At the PBEsol level, orthorhombic Co1 Fe3 Ge4 La2 (space group C222) shows a ΔHf of -0.54 eV/atom.

At the r2SCAN+rVV10 level, tetragonal As1 Fe1 (space group I4/mmm) shows a ΔHf of 0.09 eV/atom. As measured, As1 Fe1 (westerveldite, Pnma) has a formation enthalpy of -43.51 kJ/mol, or -0.2255 eV/atom (298.15 K).

According to r2SCAN+U, tetragonal Li1 Ni3 O4 (space group I41) has a ΔHf of -1.35 eV/atom.

According to r2SCAN+rVV10, hexagonal Al2 Fe1 Ni1 S5 (space group P63mc) has a ΔHf of -0.89 eV/atom.

At the r²SCAN level, Mn3FeSi6 (space group Pcc2) shows a ΔHf of -0.12 eV/atom.

According to r²SCAN, tetragonal Fe3 H1 (space group I4/mmm) has a ΔHf of 0.04 eV/atom.

At the r²SCAN level, MgCdSi (space group P4/nmm) shows a ΔHf of 0.00 eV/atom.

At the vdW-DF-cx level, rhombohedral Ge1 Te1 (space group R3m) shows a ΔHf of 0.09 eV/atom. When Ge1 Te1 (trigonal, R3m) is measured, the formation enthalpy is -48.5 kJ/mol (298 K).

At the r²SCAN level, CaAuGaO4 (space group Pnna) shows a ΔHf of -1.79 eV/atom.

According to r2SCAN+U, elpasolite Rb2NaCrF6 has a ΔHf of -3.15 eV/atom.

According to r²SCAN, hexagonal Hf6 Mn1 Sb2 (space group P-62m) has a ΔHf of -0.43 eV/atom.

At the r²SCAN level, trigonal Mo1 Se4 Tl2 (space group P31m) shows a ΔHf of -0.35 eV/atom.

At the r²SCAN level, La2Co3Ru (space group R-3m) (no spin) shows a ΔHf of 0.12 eV/atom.

According to B3LYP, tetragonal Mg1 N4 Ta2 (space group I-42d) has a ΔHf of -1.21 eV/atom.

According to r²SCAN, orthorhombic Ni5 Sr1 (space group Cmcm) has a ΔHf of 0.03 eV/atom.

According to r2SCAN+U, monoclinic Fe1 O3 V1 (space group C2) has a ΔHf of -2.10 eV/atom.

According to r²SCAN, monoclinic La1 O24 Sc2 Sr7 V6 (space group C2/m) has a ΔHf of -3.18 eV/atom.

According to r2SCAN+rVV10, orthorhombic F1 Ir1 S1 (space group Pbcn) has a ΔHf of -0.85 eV/atom.

According to r2SCAN+U, monoclinic Cu2 In2 Mn1 O6 Zn1 (space group Pc) has a ΔHf of -1.57 eV/atom.

According to r2SCAN+U, Yb3MnAsF5 (space group P63mc) has a ΔHf of -3.17 eV/atom.

At the r²SCAN level, orthorhombic O5 V2 (space group Imm2) shows a ΔHf of -2.48 eV/atom. In experiments on O5 V2 (orthorhombic, Pmmn), the formation enthalpy is -1551 kJ/mol (298 K).

According to r2SCAN+rVV10, orthorhombic Au2 Cu1 Y1 (space group Pmmn) has a ΔHf of -0.56 eV/atom.

According to r2SCAN+rVV10, monoclinic Ge1 Pb1 S8 Sn6 (space group Cm) has a ΔHf of -0.50 eV/atom.

At the r²SCAN level, monoclinic Mg1 Ru1 (space group P21) shows a ΔHf of -0.07 eV/atom.